Q: What does ωB97M-V/SMD//B3LYP-D4 with 12 explicit outer waters give for [ZrF(OH)(H2O)6]²⁺ + HF ⇌ [ZrF2(H2O)6]²⁺ + H2O in water (remark: not checked against measurements, and ωB97M-V/SMD's mean absolute error on binding constants is 1.8 log units)?
A: The decimal logarithm of the equilibrium constant K at 25 °C is 8.6 and the standard Gibbs free energy change for the reaction at 25 °C is -49.0 kJ mol⁻¹.

Task: estimate the ωB97M-V/SMD//B3LYP-D4 with 12 explicit outer waters plus a DLPNO-CCSD(T) correction found without them result for [TiCl(OH)3(H2O)2](aq) + H⁺(aq) + Cl⁻(aq) = [TiOCl2(H2O)3](aq) + H2O (remark: not checked against measurements, and ωB97M-V/SMD's mean absolute error on binding constants is 1.8 log units).
Answer: decimal logarithm of the equilibrium constant K at 25 °C 12.0

Q: What does DLPNO-CCSD(T)/CBS//B3LYP-D4 plus ωB97M-V/SMD solvation with no outer waters give for the aqueous equilibrium [WO3(OH)]⁻ + C6H6O2 ⇌ [WO2(C6H4O2)(OH)(H2O)]⁻ (ligand, in any protonation state: catecholate) (remark: not checked against measurements, and ωB97M-V/SMD's mean absolute error on binding constants is 8.1 log units)?
A: The decimal logarithm of the equilibrium constant K at 25 °C is 3.4.

Task: estimate the LC-ωPBE-D3(BJ)/SMD//B3LYP-D4 with no outer waters result for the formation of [B(HO2)(OH)2] and H2O from [B(OH)3] and H2O2 in aqueous solution (ligand, in any protonation state: peroxide) (remark: not checked against measurements, and ωB97M-V/SMD's mean absolute error on binding constants is 8.1 log units).
Answer: decimal logarithm of the equilibrium constant K at 25 °C -2.7

Q: What does r²SCAN-D4/SMD//B3LYP-D4 with 12 explicit outer waters give for the aqueous equilibrium [Zr(OH)4(H2O)2] + C10H16N2O8 ⇌ [Zr(C10H12N2O8)(H2O)2] + 4 H2O (ligand, in any protonation state: ethylenediaminetetraacetate) (remark: not checked against measurements, and ωB97M-V/SMD's mean absolute error on binding constants is 1.8 log units)?
A: The decimal logarithm of the equilibrium constant K at 25 °C is 25.1.

Task: estimate the PBE0-D3(BJ)/SMD//B3LYP-D4 with no outer waters result for the formation of [Hf(NH2O)(OH)3(H2O)2] and H2O from [Hf(OH)4(H2O)2] and NH2OH in aqueous solution (ligand, in any protonation state: hydroxylamine) (remark: not checked against measurements, and ωB97M-V/SMD's mean absolute error on binding constants is 8.1 log units).
Answer: decimal logarithm of the equilibrium constant K at 25 °C 2.6

Q: What does ωB97M-V/SMD//B3LYP-D4 with 12 explicit outer waters plus a DLPNO-CCSD(T) correction found without them give for the aqueous equilibrium [Hf(OH)4(H2O)2] + NO3⁻ + H⁺ ⇌ [Hf(NO3)(OH)3(H2O)3] (ligand, in any protonation state: nitrate) (remark: not checked against measurements, and ωB97M-V/SMD's mean absolute error on binding constants is 1.8 log units)?
A: The decimal logarithm of the equilibrium constant K at 25 °C is 4.6.

Task: estimate the r²SCAN-D4/SMD//B3LYP-D4 with no outer waters result for the formation of [RuO(HO2)2(O2)(H2O)] and H2O from [RuO(HO2)(O2)(OH)(H2O)] and H2O2 in aqueous solution (ligand, in any protonation state: peroxide) (remark: not checked against measurements, and ωB97M-V/SMD's mean absolute error on binding constants is 8.1 log units; a ligand is largely a radical, so the oxidation state is only formal).
Answer: decimal logarithm of the equilibrium constant K at 25 °C 3.1